When the Be–Al complex (Be_Si–Al_Si) in 4H-silicon carbide (most stable geometry for each charge state) is calculated with DD-r2SCAN (remark: the spin is unsure; not checked against measurements), the lowest principal elastic dipole moment at charge -1 and EF = Ev (positive sign: defect expands the lattice) is -1.9 eV, the middle of the three eigenvalues of the elastic dipole P, charge state q = -1, Fermi level pinned at the VBM, P > 0 for expansion is 5.0 eV and the largest principal elastic dipole component, q = -1, Fermi level referenced to and set at the VBM (positive sign for lattice dilation) is 12.4 eV. We ran r2SCAN meta-GGA on F on O's site next to Ga on Al's site in θ-Al2O3 (C2/m) (in its lowest form at each charge) (remark: not checked against measurements) and found that its lowest principal elastic dipole moment at charge -1 and EF = Ev (positive sign: defect expands the lattice) is 6.6 eV, its middle of the three eigenvalues of the elastic dipole P, charge state q = -1, Fermi level pinned at the VBM, P > 0 for expansion is 9.2 eV and its largest principal elastic dipole component, q = -1, Fermi level referenced to and set at the VBM (positive sign for lattice dilation) is 12.3 eV.